HSE06-D3(BJ)//r2SCAN+rVV10 gives the ligand transfer O* + Hhfac → O-H* + hfac*, which hands hfac to a top Si atom (originally bonded to 4 O) on amorphous SiO2 with 1.4 free OH per nm² (periodic surface cell, 1.45 nm² in area) (remark: not checked against measurements; one patch of a glass that a learned potential made; the site is in a strained three-membered ring; the surface is metastable, as it has a lower form) an adsorption energy before reaction (negative if bound) of -0.91 eV.
RPBE//r2SCAN+rVV10 gives the reaction NH3(g) → NH2* + H* (dissociative adsorption) at two bonded surface atoms (bare Si and bare Si) on hydrogen-passivated silicon (110) surface outside the reaction site (slab model with a 1.25 nm² lateral cell) (remark: not checked against measurements) an adsorption energy before reaction (negative if bound) of -0.96 eV and a product energy referenced to the separated reactants of -1.83 eV.
rev-vdW-DF2//r2SCAN+rVV10 gives the reaction N-HfCl3* + NH3 → N-HfCl2(NH2)* + HCl (co-reactant's ligand exchange; following N-H* + HfCl4 → N-HfCl3* + HCl; the grafted Hf is bonded to one N and three NH2 of the surface) on β-Si3N4(0001) with 6.0 NH2 and 6.0 NH per nm² (1.50 nm² cell) (remark: not checked against measurements) an adsorption energy before reaction (negative if bound) of -0.51 eV, a reaction energy ΔE, separated reactants → separated products of 1.14 eV, a reaction energy excluding product desorption (separated reactants to adsorbed products) of 0.61 eV and a ΔE_des of the gaseous product of 0.53 eV.
RPBE//r2SCAN+rVV10 gives the reaction SiH2Cl2(g) + H* → SiH2Cl* + HCl(g) (exchange with a surface group; the two bonds swap partners) at a surface Ge atom on H-covered Ge(001)-2×1 (slab model with a 2.56 nm² lateral cell) (remark: not checked against measurements) an adsorption energy before reaction (negative if bound) of 0.27 eV, a reaction energy ΔE, separated reactants → separated products of 0.66 eV, a reaction energy excluding product desorption (separated reactants to adsorbed products) of 0.96 eV and a ΔE_des of the gaseous product of -0.30 eV.
r2SCAN+rVV10 gives the reaction SnCl4(g) + H* → SnCl3* + HCl(g) (exchange with a surface group; the two bonds swap partners) at a surface Ge atom next to Si on H-covered Si(001)-2×1 (slab model with a 2.36 nm² lateral cell) (remark: not checked against measurements) an adsorption energy before reaction (negative if bound) of -0.37 eV, a reaction energy ΔE, separated reactants → separated products of -0.49 eV, a reaction energy excluding product desorption (separated reactants to adsorbed products) of -0.77 eV and a ΔE_des of the gaseous product of 0.28 eV.
RPBE//r2SCAN+rVV10 predicts that the ligand transfer F* + BCl3 → Cl* + BFCl2, which hands Cl to a top Y atom (originally bonded to 8 F) on YF3 (010) surface (periodic surface cell, 1.66 nm² in area) (remark: not checked against measurements) has an adsorption energy before reaction (negative if bound) of 0.32 eV, an overall reaction energy, separated reactants to separated products of -0.24 eV, an E(adsorbed products) − E(separated reactants) of 0.14 eV and an energy change on desorption of the gaseous product of -0.38 eV.
rev-vdW-DF2//r2SCAN+rVV10 gives the ligand transfer F* + HBr → Br* + HF, which hands Br to a top Zn atom (originally bonded to 4 F and 1 O) on fluorinated wurtzite ZnO(10-10), with 11.9 F per nm² (1.34 nm² cell) (remark: not checked against measurements; the surface is metastable, as it has a lower form) an adsorption energy before reaction (negative if bound) of -0.28 eV, an overall reaction energy, separated reactants to separated products of -0.69 eV, an E(adsorbed products) − E(separated reactants) of -0.84 eV and an energy change on desorption of the gaseous product of 0.15 eV.
ωB97M-V//r2SCAN+rVV10 predicts that the reaction H(g) + Cl* → HCl(g) (abstraction by a radical) at a surface C atom on otherwise H-covered 4H-SiC(000-1) (C-H at a neighbouring site, 0.98 nm² periodic surface cell) (remark: not checked against measurements) has an adsorption energy before reaction (negative if bound) of 0.05 eV, a reaction energy ΔE, separated reactants → separated products of -0.74 eV, a reaction energy excluding product desorption (separated reactants to adsorbed products) of -0.93 eV and a ΔE_des of the gaseous product of 0.20 eV.